DFT results

Within SevenNet-l3i5 (machine-learned potential), Mo1 Pt2 (Immm, No. 71) ((010) in-plane biaxial strain of +2%, no out-of-plane cell relaxation) is found to have an E_strained − E_unstrained of 20.54 meV per atom and an avg. in-plane stress (+ = tension) of 10.08 GPa.

Dy1 Mo1 O4 (I4_1/amd, No. 141) was studied in DFT (PBEsol), where its density of states within about 0.4 eV of the Fermi energy equals 1.196 states/eV per atom, its degree of spin polarisation around EF equals -83.60 % and its highest spin moment of any atom equals 4.567 μ_B.